Simulation summary

[DFT (PBEsol)] MgLaMn2Al (I-4m2, No. 119): wavenumber of the lowest-lying optical phonon at the Brillouin zone centre (negative if imaginary) = 128.1 cm-1
[DFT (PBEsol)] Pd5Zn2Cu (I4/mmm, No. 139): wavenumber of the lowest-lying optical phonon at the Brillouin zone centre (negative if imaginary) = 37.72 cm-1, ρab (phonon-limited, 300 K) = 9.892 μΩ-cm, phonon resistivity ρph parallel to c at T = 300 K = 9.075 μΩ-cm, e-ph coupling constant = 0.163, electronic mean free path ℓ at 300 K = 17.80 nm